Crystal	Case	Functional	Remark	Result
AlN (P63mc) with As on 2.78% of the N sites (1.3×10²¹ cm⁻³)	periodic array of neutral dopants, at the undoped r2SCAN lattice, no spin-orbit coupling	LAK on r2SCAN geometries	not checked against measurements	relative conduction band velocity at EF assuming one electron per dopant (doped over undoped, with the dopant-array band-folding correction) 0.94; spectral weight retained by the unfolded CB at the energy that one electron per dopant would fill it to 67 %; site-projected CB weight on As (at the filling level for 1 electron/dopant) 1.0 %; site-projected conduction-band weight (replaced atom, before doping, at the level reached with one electron per dopant) 0.9 %
P-4m2 phase of Si3Ge with thallium substituted for 6.25% of its germanium atoms (7.5×10²⁰ dopants per cm³)	ordered alloy, periodic array of neutral dopants, at the undoped r2SCAN lattice, no spin-orbit coupling	r2SCAN meta-GGA	not checked against measurements	ratio of doped to pristine band group velocity at the Fermi level, with supercell folding corrected for 0.97; unfolded spectral weight at the Fermi wave vector kF 73 %; thallium admixture in the band at the Fermi energy 9.3 %; contribution of the replaced host atom to the band at the Fermi surface before doping 2.1 %